{"compound": "amorphous In-Ga-Zn oxide (In:Ga:Zn = 2:1:1)", "system": "O atom (neighbours Ga at 1.92 Å (which has 5 O), In at 2.05 Å (5 O), In at 2.16 Å (6 O); 2.69 Å from the defect) at interstitial H (charge -1; as H on metal; nearest metals Zn at 1.5 Å, Ga at 2.1 Å, In at 2.6 Å, In at 3.2 Å and Ga at 3.5 Å)", "method": "r²SCAN", "remark": "not checked against measurements; a learned potential made the glass; usually not the lowest form at this charge; without the cell's charged background, about 0.2 eV higher per unit of positive charge; with the core hole its sign may differ", "initial-state oxygen 1s core-electron binding energy minus its mean value in the film without defects [eV]": -0.36, "change in the atom's initial-state O 1s binding energy on introducing the defect [eV]": -0.31}
{"compound": "clean Co(0001)", "system": "ordered monolayer of the amine C4H11N (R-NH2 → RNH2*, R = butyl), 1-molecule cell, 4.76 molecules/nm²", "method": "optB88-vdW on rev-vdW-DF2 geometries", "remark": "not checked against measurements", "reaction energy per molecule relative to the uncoated surface and gas-phase molecules (negative = favorable) [eV]": -1.17}